Simulation summary

| Formula | Space group | System | Method | Remark | Result |
|---|---|---|---|---|---|
| Ru(Me-amd)2(CO)2 adsorbed on Ru(10-15) precovered with 1.8 Me-amd per nm² | - | 1.69 nm² cell, Me-amd: N,N'-dimethylacetamidinate | rev-vdW-DF2 | - | longest C-C bond length in the adsorbate 1.51 Å; r_max(Ru–C), adsorbate-internal bonds 1.93 Å; r_max(C–O), adsorbate-internal bonds 1.25 Å |
| amorphous 2:1:3 indium-gallium-zinc oxide | - | O atom (of a hydroxyl; neighbours Zn at 2.07 Å (which has 4 O), In at 2.18 Å (6 O), In at 2.38 Å (5 O); H at 0.972 Å; 0.97 Å from the defect) at interstitial H (charge -1; as a hydroxyl; nearest metals Zn at 2.5 Å, In at 2.5 Å, Zn at 2.5 Å, Zn at 2.6 Å and In at 2.7 Å) | LAK ΔSCF on r2SCAN geometries | a learned potential made the glass; it may ionize in a larger cell; metals trap two of the electrons, and in HSE06 such forms are almost never as stable as charge +1; without the cell's charged background, about 0.2 eV higher per unit of positive charge | O 1s XPS binding energy shift vs. the mean over O atoms in the defect-free film 1.55 eV |
| a-In-Ga-O (cation ratio In:Ga = 1:5) | - | Ga atom (neighbours O at 1.89, 1.91, 1.93, 1.99 and 2.09 Å; nearest metal Ga at 2.94 Å; 4.52 Å from the defect) at an O vacancy holding one H (charge 0; as H on metal; the missing O was bonded to 3 Ga; nearest metals Ga at 1.8 Å, Ga at 2.1 Å, Ga at 2.1 Å, In at 3.2 Å and Ga at 3.4 Å) | LAK on r2SCAN geometries | not checked against measurements; a learned potential made the glass; it may ionize in a larger cell; the isotropic part lacks core polarization; this form is never the stable one in HSE06 | A_iso(⁶⁹Ga) 126 MHz; principal hyperfine parameter A_ii(⁶⁹Ga), smallest by absolute value 123 MHz; ⁶⁹Ga hyperfine tensor eigenvalue of second-largest magnitude 123 MHz; largest-magnitude principal value of the ⁶⁹Ga hyperfine tensor 134 MHz |
| baddeleyite (zirconium(IV) oxide) | - | yttrium incorporated on the zirconium sublattice paired with fluorine incorporated on the oxygen sublattice (Y_{Zr}–F_{O}), charge +1, spin 1/2, on the O site with 3 Zr at a mean 2.09 Å, about C1 symmetry, nucleus: Zr with 7 O at 2.07 to 2.19 Å, 2.16 Å from the atom with the most spin | DD-PBE0 on HSE06 geometries | the isotropic part lacks core polarization | axial hyperfine parameter b of ⁹¹Zr (defined by A∥ = a + 2b) -0.71 MHz |
| amorphous 1:4:1 indium-gallium-zinc oxide | - | Ga atom (bonded to 4 O; 3.05 Å from the defect) at an O vacancy (charge +2; the missing O was bonded to 1 In, 1 Ga and 1 Zn; nearest metals Ga at 2.0 Å, Zn at 2.3 Å, In at 2.8 Å, Ga at 3.1 Å and Zn at 3.1 Å) | LAK on r2SCAN geometries | such values missed their lab check; a learned potential made the glass; includes a lasting rearrangement of the glass | gallium-71 quadrupolar coupling C_Q 9.1 MHz |
| titanium monosilicide | Pnma, No. 62 | magnesium interstitial migration, axes b < c < a | optB86b-vdW on r2SCAN geometries | not checked against measurements | diffusion barrier along [010] 1.61 eV; barrier to long-range 3D migration 1.64 eV; highest saddle-point energy along the Mg diffusion path relative to bulk Mg 7.03 eV; true interstitial energy above the ground-state configuration on a host lattice site 0.23 eV; activation energy for migration as a true interstitial, with no stop on a host atom's site 1.38 eV |
| Sn_Ga near the a-Al2O3/a-InGa3Zn2O8 interface | - | 0.7 Å into the amorphous InGa3Zn2O8 from interface 1, at a site bonded to 4 O | TASK | one site in one model; the glass itself may hold the carrier; includes a wider rearrangement of the stack; not converged with the cell's size; the same calculation in HSE06 missed its lab check | defect level (+1/-1) above E_V of a-InGa3Zn2O8 2.23 eV |
| TiSi2 | Fddd | free-standing 1.24 nm thick (111) film, with a the shortest axis and c the longest, 20 atomic layers, both faces Si-terminated and cut 0.28 Å above the next Si layer, with 4.4 N atoms/nm² adsorbed in an ordered layer on the top face, 300 K, current along [1-10], by projection on atomic spheres | r2SCAN | - | fraction of the ballistic conductance carried by layer 18 from the top (Si) 2.2 %; fraction of the ballistic conductance carried by layer 19 from the top (Si) 3.1 %; fraction of the ballistic conductance carried by layer 20 from the top (Si) 2.5 % |
| AuAl2 | Fm-3m | Mn migration by the vacancy mechanism, on Al's site, paired with a vacancy of Al | r2SCAN | this method missed its lab check | diffusion activation energy at constant vacancy concentration 1.05 eV |
| amorphous SiOₓ with x = 1.75 (modelled as Si40O70) | - | one triplet O2 molecule, at one cell's lowest site, centred 3.26 Å from the nearest atom of the undisturbed glass, closest contact O to O 3.21 Å | r2SCAN on r2SCAN+rVV10 geometries | not checked against measurements; the glass is a bond-switching model; the search can miss sites where the gas takes an electron or reacts | energy of solution from the gas phase (negative if energetically favourable) -0.11 eV |
| gas-phase reaction of cobalt acetylacetonate, Co(acac)2, with atomic oxygen to form Co(CH3C(O)CHC(CH2)O)(acac) and OH | - | acac: acetylacetonate | ωB97X-D3(BJ) | - | activation entropy at 298 K and 1 bar (from separated reactants, sextet path) -129.3 J/(mol K); zero-point contribution to the activation enthalpy (from separated reactants, sextet path) -12.1 kJ/mol |
| carbon-doped oxide (SiCOH) with one CH3 per Si (amorphous Si22C22O33H66 model) | - | one Cl2 molecule, at one cell's lowest site, centred 2.36 Å from the nearest atom of the undisturbed glass, closest contact Cl to H 2.66 Å, at rest | r2SCAN+rVV10 | the glass is a bond-switching model; for the intact gas, which may also react with the glass | highest harmonic frequency of the guest (host atoms fixed) 500 cm^-1; 2nd largest harmonic wavenumber of the guest species with the host immobilized 130 cm^-1; 3rd highest harmonic frequency of the guest (host atoms fixed) 120 cm^-1; rigid-host harmonic frequency ω of guest mode 4 (in descending order of frequency) 70 cm^-1; rigid-host harmonic frequency ω of guest mode 5 (in descending order of frequency) 60 cm^-1; rigid-host harmonic frequency ω of guest mode 6 (in descending order of frequency) 50 cm^-1 |
| the reaction Ni(acac)2* + H* → Ni(acac)* + Hacac* on Ni/Si-terminated NiSi(010) (axes b < a < c) | - | Hacac: acetylacetone (enol), acac: acetylacetonate | harmonic transition-state theory on optB88-vdW//rev-vdW-DF2 | the same calculation in rev-vdW-DF2 missed its lab check on barriers; the surface itself rearranges; only an estimate, as no saddle converged | log₁₀(k_−1/s⁻¹), reverse step, per site with θ = 1 for each reacting adsorbate, T = 300 °C 3.6 |
| β-phase Si3N4 (0001) surface with areal densities of 6.0 NH2/nm² and 6.0 NH/nm² | - | band of the scissor of NH2 bonded to Si (5 modes per cell) at the reacting site before the step Ru(dmbd)(CO)3 → Ru(dmbd)(CO)2* + CO (dmbd = 2,3-dimethylbutadiene), 1.5 nm² cell | rev-vdW-DF2 | such values missed their lab check in r2SCAN+rVV10 | intensity-weighted harmonic frequency ΣI_iω_i/ΣI_i 1483 cm^-1 |
| solid Dy(bipy)(hfac)3 | - | molecular crystal, space group P21/c, 8 formula units per primitive cell, an ordered model of a disordered crystal | rev-vdW-DF2 | - | dens. 2.088 g cm⁻³; lattice repeat distance along the unique axis 18.721 Å |
| Zr adatom on the Si-terminated C49 ZrSi2(110) surface | - | top atoms shifted to the lowest form found in the cut's own cell | RPBE | the same calculation in r2SCAN missed its lab check on pure metals' adatoms; its lowest form is Si vacancy plus Zr on Si's site plus 2 × Si adatom; a lower path may exist; may include the magnetism of the slab's underside; this form of the face wouldn't be stable in equilibrium | energy of the saddle point for diffusion perpendicular to [001] with respect to the unreconstructed defect 1.81 eV |
| 2H-MoSe2 (space group P63/mmc) with Ru replacing 4.17% of the Mo atoms (6.7×10²⁰ cm⁻³) | - | bulk layered crystal, periodic array of neutral dopants, at the undoped r2SCAN+rVV10 lattice, site symmetry mm2, no spin-orbit coupling | r2SCAN on r2SCAN+rVV10 geometries | not checked against measurements; another form is close in energy, and other methods may prefer it; other states lie between the host-like edges | calculated energy gap change due to doping, between the band edges of host character 0.067 eV |
| amorphous 2:3:1 indium-gallium-zinc oxide | - | Ga atom (with a share of the trapped electrons; neighbours O at 1.88, 1.90 and 1.95 Å; nearest metal In at 2.63 Å; 1.7 Å from the defect) at an O vacancy (charge 0; the missing O was bonded to 1 In, 2 Ga and 1 Zn; nearest metals In at 1.6 Å, Ga at 1.7 Å, Ga at 2.3 Å, Zn at 2.8 Å and Ga at 3.4 Å) | r2SCAN ΔSCF | not checked against measurements; a learned potential made the glass | Ga 2p XPS binding energy shift vs. the mean over Ga atoms in the defect-free film -0.64 eV |
| *SiH2I2 → *SiH2I + *I over Mo(110) | - | - | optB88-vdW//rev-vdW-DF2 | the same calculation in rev-vdW-DF2 missed its lab check; it probably has a faster way to split; no saddle, as the path falls straight to the products; a reactant or product has no intact minimum; further bonds break past the saddle | apparent barrier along the proposed path, referenced to the gas-phase reactant -0.79 eV |
| MoC | P-6m2 | dissolved Pd, rich limits set by the pure elements or spontaneous vacancies, ignoring other compounds | optB86b-vdW on r2SCAN geometries | not checked against measurements | equilibrium interstitial diffusion activation energy Q in the Mo-rich limit, measured from its lowest-energy site 7.82 eV; equilibrium interstitial diffusion activation energy Q in the C-rich limit, measured from its lowest-energy site 8.27 eV |
| vapor-phase oxidative addition (OA) step Ru(CH2CHCHCH2)(CO)2 + GeH4 → RuH(CH2CHCHCH2)(GeH3)(CO)2 | - | - | PW6B95-D3(BJ)//ωB97X-D3(BJ) | the same calculation in ωB97M-V missed its lab check on transition metals' reaction enthalpies; a species has a lower, rearranged form | ΔH_rxn at 298 K -98.4 kJ/mol |
| Hf at the fcc Cu Σ17(410)[001] symmetric tilt grain boundary | - | substituting for Cu 2.7 Å from the boundary plane, one solute atom per 0.79 nm² | r2SCAN | this method missed its lab check | solute segregation energy, referenced to a substitutional site in bulk Cu (negative values favour segregation) -0.30 eV |
| interstitially incorporated W in amorphous Si4O5N2 | - | Fermi level at mid-gap | HSE06 on r2SCAN geometries | not checked against measurements; a learned potential made the glass; no lower charge was tried | energetically favored charge state 0.00 e |
| antipolar orthorhombic (Pbca) HfO2 doped with 6.25 cat.% Er, charge-compensated by oxygen vacancies on 1.56% of the O sites | - | clamped to the polar phase's (111) plane at +2% biaxial strain, in its own lowest orientation, one quasi-random Hf30Er2O63 cell | r2SCAN+rVV10 | - | effective coordination number of erbium 6.9; mean bond distance of Er to its bonded neighbours 2.296 Å; effective coordination number of hafnium 6.6; mean bond distance of Hf to its bonded neighbours 2.140 Å; effective coordination number of oxygen 3.4; mean bond distance of O to its bonded neighbours 2.145 Å |
| a shorted capacitor of polar (Pca21) Hf0.5Zr0.5O2 (001) between Mo(110) electrodes | - | 8 cation planes thick, ordered alloy, bcc Mo strained to fit the film, abrupt single-domain model, polarization counted from cubic fluorite, with 1/6 O removed for each outermost cation at its top interface, polarized away from the top interface | PBEsol on r2SCAN+rVV10 geometries | not checked against measurements | internal electric field along the film normal (positive along the polarization) -0.6 MV/cm |
| titanium | P6_3/mmc, No. 194 | W_Ti at an edge ⟨a⟩ dislocation with a prismatic glide plane, Burgers vector 1/3⟨11-20⟩, line along [0001], glide plane (1-100), one defect per 9.2 Å of line | PBEsol | the same calculation in r2SCAN missed its lab check in other metals | binding energy to the dislocation (positive = attractive) 0.72 eV |
| F diffusion along the coincidence interface of Rh(111) with TiN(001) | - | matched at 16:11 surface cells, rotated by 4.3°, TiN strained by 2.4% and -0.8% | RPBE | the same calculation in r2SCAN missed its lab check; an idealized interface | relative energy of substitutional F, referenced to the most stable F state there 0.00 eV; energy of the F–vacancy pair on the Rh lattice sites above the F ground-state configuration there 0.45 eV; interstitial fluorine energy relative to the most stable fluorine state there 1.32 eV |
| GaAlSb2 (gallium aluminum antimonide) | P-4m2, No. 115 | tellurium incorporated on the antimony sublattice (Te_{Sb}), an ordered alloy, in the growth that favours it most, with chemical potentials relative to the elements of -0.84 eV for Te and -0.41 eV for Sb | r2SCAN+rVV10 with HSE06 band edges | not checked against measurements | defect formation energy of the +1 charge state for E_F at the valence band edge -0.23 eV; formation energy (E_F = E_g/2) 0.32 eV |
| gaseous Sn(OtBu)2 | - | name: bis(tert-butoxo)tin | G0W0@ωB97X-D3(BJ)//ωB97X-D3(BJ) | not checked against measurements | binding energy of the occupied level numbered 2 from the HOMO, degenerate sets counted once 9.5 eV; binding energy of the occupied level numbered 3 from the HOMO, degenerate sets counted once 10.0 eV; binding energy of the occupied level numbered 4 from the HOMO, degenerate sets counted once 10.1 eV; binding energy of the occupied level numbered 5 from the HOMO, degenerate sets counted once 11.1 eV; binding energy of the occupied level numbered 6 from the HOMO, degenerate sets counted once 12.1 eV; binding energy of the occupied level numbered 7 from the HOMO, degenerate sets counted once 12.4 eV |
| an extra Ge atom in amorphous ZrB2 | - | relaxed from the largest voids, mean over sites | r2SCAN | this method missed its lab check; a learned potential made the glass; single hops understate the barrier to diffusion | min E_m (single hop) 1.75 eV; solution energy at the saddle point of the lowest-barrier hop, relative to bulk Ge 2.73 eV |
| amorphous InGaZnO4 | - | In atom (with a share of the trapped electrons; neighbours O at 2.21, 2.25, 2.26 and 2.28 Å; nearest metal In at 2.83 Å; 1.59 Å from the defect) at an O vacancy with one H 3.5 Å away (charge -1; as H on metal; the missing O was bonded to 3 In and 1 Ga; the metals nearest to the vacant site are In at 1.6 Å, In at 1.8 Å, In at 2.2 Å, Zn at 3.5 Å and Ga at 3.6 Å) | LAK ΔSCF on r2SCAN geometries | not checked against measurements; a learned potential made the glass; metals trap two of the electrons, and in HSE06 such forms are almost never as stable as charge +1; without the cell's charged background, about 0.2 eV higher per unit of positive charge | In 3d XPS binding energy shift vs. the mean over In atoms in the defect-free film -0.03 eV |
| B on C's site with added H near the interface of SiO2 on 4H-SiC(11-20) | - | 2.2 Å into the 4H-SiC from interface 1 | HSE06 | one site in one model; the passivant doesn't stay bonded at the defect; its depth differs with its charge | total spin magnetic moment (q = +3) 1 μ_B; highest Hirshfeld atomic spin density, on B, q = +3 0.25 μ_B |